According to rev-vdW-DF2, the band of the Si-H stretch of SiH bonded to three Si (4 modes per cell) beside the reacting site before the step BCl3(g) → BCl2* + Cl* (at two bonded surface atoms (bare Si and bare Si)) on otherwise H-terminated Si(110) (1.3 nm² cell) has a harmonic wavenumber (intensity-weighted mean) of 2069 cm-1. According to r2SCAN+rVV10, the band of the bend of OH bonded to Ga and In (the higher in wavenumber of 2 such; one mode per cell) at the reacting site before the step O-H* + Si2Cl6 → O-Si(SiCl3)Cl2* + HCl (SiCl3 = trichlorosilyl) on amorphous InGaZnO4 with 6.9 OH/nm² (1.2 nm² cell) (remark: such values missed their lab check in r2SCAN+rVV10; one small patch, and a learned potential made the glass) has a harmonic wavenumber of 947 cm-1 and a harmonic wavenumber with D in place of H of 714 cm-1.